According to EAM (force field), Au7Cu2 (space group C2/m) has a shear modulus (Hill average) of 34.85 GPa, a Young's modulus (Hill average) of 97.45 GPa, a Poisson's ratio (Hill average) of 0.398, a longitudinal speed of sound in a polycrystal of 3.431 km/s, a transverse speed of sound in a polycrystal of 1.411 km/s and an elastic Debye temperature of 189.2 K. At the PET-OMAD-S (machine-learned potential) level, Hf3Zr3PdSb2 (space group P-62m) shows a bulk modulus of 115 GPa. According to r²SCAN, SnGe3C6 (space group Imm2) has an energy of formation of 0.78 eV per atom. At the HISS+SOC level, C6H6FNO (space group P21) shows a calculated band gap of 5.36 eV. At the rVV10 level, LiAu4 (space group Immm) shows a calculated band gap of 0.00 eV. At the r²SCAN level, Sr2HfTiSe6 (space group P4mm) (at 0.5 GPa) shows a density of states within about 0.2 eV of the Fermi level of 0.141 states/eV per atom. At the PBEsol level, Y2Co2CPb2 (space group C2/m) shows a density of 9.110 g/cm³, a mean distance to the nearest neighbour of 2.229 Å, a lattice constant a of 11.30 Å, a lattice constant b of 3.822 Å, a lattice constant c of 7.350 Å and a β of the conventional cell of 124.0 °. At the HSE06+D3(BJ) level, diantimony pentaselenide (space group C2/m) (in the unit cell of As2Se5) shows a calculated band gap of 0.00 eV. According to PBEsol, Sr9Cd4Bi9 (space group Pbam) (+2% (010) biaxial strain, out-of-plane dimension fixed) has a density of states within about 0.4 eV of the Fermi level of 0.295 states/eV per atom, an energy relative to the unstrained cell of 6.513 meV/atom and a mean in-plane stress, positive in tension of 1.451 GPa. At the AM05+SOC level, B2 IrAl shows a volume of 13.3 Å³ per atom. According to r²SCAN, CaSn2Bi2 (space group R-3m) ((10-10) in-plane biaxial strain of -3%) has a strain normal to the (10-10) plane of 2.185 %. At the r²SCAN level, LiZrIrSn (space group F-43m) shows a bulk modulus of 149 GPa.